Computed values

BLYP gives hexagonal AgAu<sub>4</sub>Pd in P-6m2, No. 187 a volume of 19 Å³/atom.
DFT (PBE) gives monoclinic VSnS<sub>4</sub> in C2/m, No. 12 a density of states within about 0.2 eV of the Fermi level of 0.491 states/eV per atom, a spin polarisation near the Fermi level of 65.14 % and a largest spin moment on one atom of 1.155 μB.
MACE-MPA-0 (machine-learned potential) predicts that trigonal Ga<sub>2</sub>AsBi in P3m1, No. 156 has a formation energy of -0.1 eV/atom.
DFT (PBE) gives triclinic CdZnNbVO<sub>7</sub> in P1, No. 1 ((001) in-plane biaxial strain of -1%) a longest distance from Nb to its first shell of neighbours of 1.944 Å and a strain normal to the (001) plane of 1.089 %.
HSE06 hybrid DFT predicts that monoclinic CdCrO<sub>2</sub> in P2<sub>1</sub>/m, No. 11 has a largest spin moment on one atom of 3.495 μB.
DFT (PBE) predicts that hexagonal HfAl in P-6m2, No. 187 has a volume of 20 Å³/atom.
DFT (PBE) predicts that rhombohedral Ga<sub>2</sub>Al<sub>2</sub>BP<sub>5</sub> in R3m, No. 160 (uniaxial strain ∥ [11-20]: -1.5%) has a hole mass (harmonic mean over directions) of 0.285 m_e, an energy relative to the unstrained cell of 1.807 meV/atom and a uniaxial stress, positive in tension of -2.016 GPa.
PET-OMAD-S (machine-learned potential) predicts that hexagonal Li<sub>6</sub>PBi in P-6m2, No. 187 ((0001) in-plane biaxial strain of +0.75%) has an energy relative to the unstrained cell of 0.578 meV/atom and a mean in-plane stress, positive in tension of 0.697 GPa.